DFT results

Q: What does r2SCAN+rVV10//rev-vdW-DF2 give for Al(C2H5)3 adsorbed on Al-terminated Al3Ta(110) precovered with 2.9 N(CH3)2 per nm² (1.4 nm² cell) (remark: the same calculation in rev-vdW-DF2 missed its lab check on clean surfaces; it may split as it lands)?
A: The adsorption energy (negative if bound) is -0.66 eV.

Q: What does ωB97M-V//r2SCAN+rVV10 give for the reaction Fe* + 3 F* + Sn(acac)2(g) → Fe vacancy + FeF2(acac)(g) + SnF(acac)(g) at a top Fe atom (originally bonded to 5 F) on FeF3(01-12) surface at its five-coordinated site (lateral cell area of 1.33 nm²) (remark: r2SCAN+rVV10 missed its lab check on which materials etch)?
A: The overall reaction energy per atom removed is 3.69 eV.

Task: estimate the rev-vdW-DF2//r2SCAN+rVV10 result for the etch step (*NH)Si(CH3)3 + H2O(g) → *NH2 + Si(CH3)3(OH)(g) (H2O breaking the last Si-N back bond) on α-cristobalite SiO2(101) with 4.9 single silanols per nm² (1.63 nm² cell) (remark: not checked against measurements; a better way to the gas may need less).
Answer: desorption energy of the gaseous product 0.62 eV

Q: What does rev-vdW-DF2 give for CH3O adsorbed on Ru(10-15) precovered with 2.4 Me-amd per nm² (1.69 nm² cell, Me-amd: N,N'-dimethylacetamidinate)?
A: The shortest bond from adsorbate O to surface Ru is 2.08 Å, the C-H bond length within the adsorbate is 1.11 Å and the C-O bond length within the adsorbate is 1.42 Å.

Task: estimate the rev-vdW-DF2 result for the C2H6/Ir(100) adsorption system.
Answer: zero-point energy change on adsorption -0.03 eV, net Bader charge on the adsorbate 0.03 e, work function change on adsorption (one adsorbate per 1.19 nm²) -0.36 eV and highest harmonic wavenumber of the adsorbate 3019 cm-1

Q: What does r2SCAN + T-matrix and Boltzmann transport give for a substitutional titanium impurity at the carbon site in beta-SiC (charge state +1, 1 unpaired electron, off-center Ti, resembling a vacancy-interstitial pair, phonon-carrier scattering neglected, defect concentration 1×10²⁰ cm⁻³) (remark: this method missed its lab check on dopants that give free carriers; the defect's scattering is probably a little low; leaves out scattering by the defect's spin or reorientation; may not be converged in the phonon mesh)?
A: The lattice thermal conductivity at 300 K (with only the defect's force-constant change) is 221 W/(m K).

Task: estimate the r2SCAN ΔSCF on HSE06 geometries result for a Si atom (bonded to 4 O at 1.59 to 1.75 Å; 2.3 Å from the defect's centre; 1.8 Å into the amorphous SiO2 from the interface) at interstitial H (charge +1; 1.4 Å into the amorphous SiO2 from the interface) in a stack of SiO2 film on the Si(111) substrate (remark: atoms' shifts narrowly missed their lab check; one small model of the interface; the frozen core made Si's shifts 12% too large in test molecules).
Answer: core-level Si 2p binding-energy shift (relative to the same atom without the defect) 1.40 eV

Task: estimate the B3LYP-D4/C-PCM result for the third saddle point along the reaction coordinate for Sc–N cleavage by HF2⁻ in water (ScN modeled as a ScF2(H2O)-NHSc(OH)2(H2O) cluster) (3 further explicit waters, etchant at 1 mol/L, a path on which the metal first binds the new group; at this point: Sc-N breaks and H transfer).
Answer: Sc-N distance (bond to the leaving group) 2.929 Å and magnitude of the imaginary frequency 218 cm-1

Task: estimate the LDA result for polar o-HfO2 co-doped on the cation sublattice with Sc (3.12%) and P (3.12%) (unstressed, a single quasi-random Hf30ScPO64 supercell, uniform P reversal in which polar and spacer layers trade places) (remark: not checked against measurements; another path to the same state is lower).
Answer: switching barrier 106.2 meV per formula unit

Q: What does HSE06 ΔSCF on r2SCAN+rVV10 geometries give for an F atom (bonded to Mo; F-Mo 1.83 Å; one of 2 alike) of intact adsorbed MoF6 on bare wurtzite ZnO(10-10) (coverage 0.75 per nm²) (remark: not checked against measurements; at best metastable, as a reacted form is lower; a bond of the surface opens; less sure, as electrons probably drifted into a level that the hole pulls down)?
A: The core-level F 1s binding-energy shift (relative to F bonded to Mo in gaseous MoF6) is -2.84 eV.

Task: estimate the DD-PBE0 on HSE06 geometries result for the scandium-silicon pair (Sc(Hf)–Si(Hf)) in m-HfO2 (charge -2, spin 1/2, about C1 symmetry, nucleus: O with 1 Si at 1.66 Å, 1 Hf at 2.07 Å and 1 Sc at 2.19 Å, 1.66 Å from the atom with the most spin).
Answer: isotropic ¹⁷O hyperfine coupling a -50.1 MHz, axial ¹⁷O hyperfine coupling b (A∥ = a + 2b) -9.38 MHz, quadrupole coupling eQVzz/h of ¹⁷O -3.11 MHz and net spin on the atom (in its Voronoi cell) 0.056 electrons

Q: What does HSE06 give for the cadmium-silicon pair (Cd(Ga)–Si(Ga)) in GaN (charge +1, spin 1/2, about C1 symmetry, nucleus: Cd with 4 N at 2.13 to 2.27 Å, part of the defect, 2.27 Å from the atom with the most spin) (remark: the isotropic part lacks core polarization)?
A: The principal ¹¹¹Cd hyperfine value (smallest in size) is 354 MHz, the principal ¹¹¹Cd hyperfine value (middle in size) is 495 MHz and the principal ¹¹¹Cd hyperfine value (largest in size) is 504 MHz.

Task: estimate the PBE0-D4//rev-vdW-DF2 result for the sublimation Ga2(NHtBu)2(NMe2)4(s) → Ga2(NHtBu)2(NMe2)4(g) (molecular crystal, space group P21/c, 2 formula units per primitive cell, hypothetical packing copied from the Al analogue) (remark: the same calculation in rev-vdW-DF2 missed its lab check on differences between like compounds).
Answer: static sublimation energy (no vibrations) 114.5 kJ/mol, sublimation enthalpy at 298 K (estimated as the static energy minus 2RT) 109.5 kJ/mol and D4 dispersion part of the static sublimation energy 133.6 kJ/mol

Q: What does r2SCAN+rVV10 give for one adsorbed Ir atom on a (0001)-oriented Ti substrate compressed by 3% along both in-plane directions (remark: this method missed its lab check on metal adatoms; the clean slab's structure differs between functionals)?
A: The adsorption energy from the free atom (negative if bound) is -8.210 eV.

Q: What does r2SCAN+rVV10 give for a surface Si atom (bonded to 3 N, and to O of the adsorbate; 0.2 Å above the adsorbate-free surface's top heavy atom) beside intact adsorbed H2O on pristine (10-10) facet of β-phase Si3N4 (adsorption density 0.76 nm⁻²)?
A: The shortest bond length Si-N is 1.65 Å, the longest bond length Si-N is 1.68 Å and the bond length Si-O (to the adsorbate) is 1.87 Å.

Task: estimate the HISS result for a C dangling bond (backed by three Si) with added S near the interface of SiO2 on the polar faces of 4H-SiC (0.9 Å into the 4H-SiC from interface 2, the C face, (000-1), of 4H-SiC against SiO2) (remark: one site in one model; the site was built around H, so may be tight; a lower structure may be missing; its depth differs with its charge; not checked against measurements).
Answer: passivation reaction energy (negative if exothermic) exchanging atoms with orthorhombic S8 (Fermi level at mid-gap of 4H-SiC) 0.38 eV and passivation reaction energy (negative if exothermic) from H2S, releasing H2 (Fermi level at mid-gap of 4H-SiC) 0.87 eV

Q: What does r2SCAN give for cation-anion co-doped m-Hf0.5Zr0.5O2 (P21/c), Al on 6.25% of cation sites, H on 3.12% of anion sites (stress-free, Hf15Zr15Al2O62H2 SQS supercell, one configuration) (remark: not checked against measurements)?
A: The energy relative to the polar Pca21 phase is -45.3 meV per formula unit.

Task: estimate the HSE06 result for the aluminum-titanium pair (Al(Hf)–Ti(Hf)) in HfZrO4 (space group Pc) (ordered alloy, lowest-energy configuration for each charge state) (remark: the pair may not be bound; the supercell may bias an open shell's anisotropy; not checked against measurements).
Answer: lowest principal value of the elastic dipole (positive if it expands the crystal) (charge -3, Fermi level at the valence band top) -0.7 eV, middle principal value of the elastic dipole (positive if it expands the crystal) (charge -3, Fermi level at the valence band top) 2.8 eV and highest principal value of the elastic dipole (positive if it expands the crystal) (charge -3, Fermi level at the valence band top) 11.0 eV

Task: estimate the HSE06 on r2SCAN geometries result for an O atom (bonded to 1 In and 3 Zn; 3.12 Å from the defect) at an O vacancy (charge +2; the missing O was bonded to 3 In and 1 Zn; nearest metals In at 2.3 Å, In at 2.3 Å, In at 2.4 Å, Zn at 2.8 Å and Zn at 3.3 Å) in amorphous In-Ga-Zn oxide (In:Ga:Zn = 2:1:3) (remark: such values missed their lab check; a learned potential made the glass).
Answer: quadrupole coupling C_Q of ¹⁷O -1.93 MHz

Task: estimate the r2SCAN ΔSCF result for an O atom (neighbours Zn at 1.94 Å (which has 4 O), Zn at 2.03 Å (4 O), Zn at 2.03 Å (4 O), Zn at 2.06 Å (3 O); 2.98 Å from the defect) at interstitial H (charge -1; as H on metal; nearest metals Zn at 1.7 Å, Zn at 1.8 Å, Zn at 2.3 Å, Zn at 2.4 Å and Zn at 2.7 Å) in amorphous gallium zinc oxide with an atomic Ga:Zn ratio of 1:1 (remark: not checked against measurements; a learned potential made the glass; usually not the lowest form at this charge; includes a lasting rearrangement of the glass; without the cell's charged background, about 0.2 eV higher per unit of positive charge).
Answer: core-level O 1s binding-energy shift (relative to its element's mean in the defect-free film) -0.50 eV

Q: What does optB88-vdW//rev-vdW-DF2 give for Al(EtCp)I adsorbed on Al-terminated NiAl(100) (remark: the same calculation in rev-vdW-DF2 missed its lab check; an adsorbate's ring lies on the surface, and has nearly left its metal)?
A: The formation energy (against Al(s), CH4(g), HI(g) and H2(g)) is 3.09 eV.

Task: estimate the B2GP-PLYP-D3(BJ)//ωB97X-D3(BJ) result for the gas-phase ion-pair formation e⁻ + Hf(OMe)4(SMe2) → Hf(OMe)3(SMe2)⁺ + OCH3⁻ + e⁻ (remark: not checked against measurements).
Answer: thermochemical threshold energy at 0 K 7.74 eV

Q: What does harmonic transition-state theory on optB88-vdW//rev-vdW-DF2 give for the reaction Ru(Me-amd)* → Ru* + Me-amd* on Al/Ru-terminated RuAl(110) (Me-amd: N,N'-dimethylacetamidinate) (remark: the same calculation in rev-vdW-DF2 missed its lab check on barriers)?
A: The log10 of the forward rate constant in s⁻¹ (200 °C) is 4.5, the log10 of the forward rate constant in s⁻¹ (300 °C) is 5.6, the log10 of the forward rate constant in s⁻¹ (400 °C) is 6.5 and the log10 of the backward rate constant in s⁻¹ (300 °C, per site at unit coverages) is 8.2.

Q: What does HSE06 on r2SCAN geometries give for an O atom (bonded to 1 In and 3 Zn; 3.80 Å from the defect) at an O vacancy (charge 0; the missing O was bonded to 2 In and 2 Zn; nearest metals In at 1.5 Å, Zn at 1.8 Å, Zn at 2.2 Å, Ga at 3.0 Å and In at 3.1 Å) in amorphous In-Ga-Zn oxide (In:Ga:Zn = 1:1:4) (remark: such values missed their lab check; a learned potential made the glass)?
A: The quadrupole coupling C_Q of ¹⁷O is 2.66 MHz.